Simulation summary

According to BLYP, Ni replacing Si in HP3-SiS₂ (substitution level 1/8) has a total spin moment per cell of 2.001 μ_B and a maximum spin magnetic moment on a single atom of 0.804 μ_B.
According to rev-vdW-DF2, Ca substituting for Y in YScB4 [P6/mmm] (1 in 9) has a DOS within ~0.4 eV of E_F of 0.312 states/eV per atom.
At the HSE06@PBE level, N replacing O in HfGeO₄ [C2/c] (substitution level 1/16) shows a calculated widest gap in the density of states around E_F of 2.759 eV, a calculated electronic gap between occupied and empty levels of 2.636 eV, a total spin moment per cell of 1 μ_B and a maximum spin magnetic moment on a single atom of 0.276 μ_B.
At the r2SCAN meta-GGA level, a (10-10)-oriented surface of Ra₂SrPo₃ [P-3m1] (4.4 Å slab) shows an ionization potential of 4.35 eV.
According to HSE06 hybrid DFT, a (0 1 0)-oriented surface of Mg₂Zn₂S₃Te [Cm] (6.0 Å slab) has a γ_surf of 0.41 J/m^2.
At the r2SCAN meta-GGA level, Sr replacing Ba (8-fold site) in Ba₂Zr₂O₅ [P4/mmm] (substitution level 1/8) shows an a of 4.201 angstrom, a unit-cell parameter c of 8.225 angstrom, a doped-site bond distance d_avg, averaged over the 8 nearest neighbours of 2.844 angstrom and a ΔV/V (per-atom volumes) of -1.161 %.
According to DFT (PBEsol), a neutral vacant As site (next to 4 Al and 2 Ga) in GaAl₆P₃As₄ [P-1] (28-atom supercell) has a DOS within ~0.4 eV of E_F of 0.248 states/eV per atom.
At the r²SCAN+rVV10 level, P substituting for O (next to 2 Cu) in Sr2CuO3 [Immm] (1 in 15) (remark: doubtful: it includes the strain energy of another functional's geometry) shows a substitution energy E_sub of 5.94 eV.
According to r2SCAN meta-GGA, a (1 1 0)-oriented surface of FrInO₂ [I-42d] (15.7 Å slab) has a γ_surf of 0.76 J/m^2.
According to vdW-DF, a (1 1 0)-oriented surface of fluorite-type HgF₂ (3.9 Å slab) has an E_vac − E_CBM of 5.86 eV.
According to r²SCAN+rVV10, a (0 1 0)-oriented surface of PbN₃Br [Pnma] (4.2 Å slab) has a γ_surf of 0.22 J/m^2.
At the DFT-LDA level, a neutral Te self-interstitial in ZrPtSe₂Te₂ [P-3m1] (24-atom host supercell, chemical potentials taken from the elemental phases) (remark: doubtful: it includes the strain energy of another functional's geometry) shows a formation energy E_f of 1.36 eV.
According to N12, Bi replacing Sb (site 1 of 2) in Sr₈Sb₅Te [I-4] (substitution level 1/10) has a DOS within ~0.4 eV of E_F of 0.524 states/eV per atom.
At the HSEsol level, a (010) film of Ag2PdF4 (about 9 Å thick (on the ordered crystal's own axes), with Br for the outermost F) shows an ionization potential of 6.73 eV.
According to r2SCAN meta-GGA, a (1 1 0)-oriented surface of Ta₈Au [I4/mmm] (20.4 Å slab) has a mean NN distance of 2.823 angstrom, a separation of the film's two opposite outermost atomic planes of 18.12 angstrom and a minimum distance between any two atoms of 2.788 angstrom.
According to HSE06 hybrid DFT, a thin film exposing the (100) face of EuZnSbF (roughly 8 Å in thickness, outermost Sb sites occupied by P) has an E_vac − E_CBM of 1.77 eV.
According to DFT (PBEsol), Hf10Ga6N [P-31m] has a C33 of 200.5 GPa, a C44 of 76.91 GPa, an isotropic Poisson ratio (VRH) of 0.278, a v_L (polycrystal) of 4.368 km s⁻¹, a speed of sound (shear waves, polycrystal) of 2.421 km s⁻¹ and a Debye temperature from elastic constants of 307.6 K.
According to DFT (PBEsol), Li replacing Mg in MgNi₂In [P4/mmm] (substitution level 1/8) has a substitution energy E_sub of 0.40 eV.
At the PET-OMat-S (machine-learned potential) level, CoNi₂Cu₅ [R3m] shows a C44 of 52.12 GPa, an isotropic Poisson ratio (VRH) of 0.324, a v_L (polycrystal) of 5.263 km s⁻¹, a speed of sound (shear waves, polycrystal) of 2.685 km s⁻¹ and a Debye temperature from elastic constants of 398.2 K.
At the HSE06 hybrid DFT level, Ir substituting for Ta (6-fold site) in Ta3B2 [P4/mbm] (1 in 18) shows a substitution energy E_sub of 1.86 eV.
At the r2SCAN meta-GGA level, a (1 0 0)-oriented surface of Ca₂CuFeO₃S [P4/nmm] (7.5 Å slab) shows an E_vac − E_CBM of 3.77 eV.
According to OFR2, I substituting for Te (4-fold site) in Rh3Te8 [R-3] (1 in 24) has a substitution energy E_sub of 0.64 eV.
According to rVV10, a 2D form of Zr₂VSe₆ [R-3] (number of layers: 1) has a calculated band gap of 0.00 eV.
At the optB88-vdW level, Cd substituting for Mg (site 1 of 4) in Mg9In2Al [P4/mmm] (1 in 36) (remark: doubtful: it includes the strain energy of another functional's geometry) shows a substitution energy E_sub of -0.11 eV.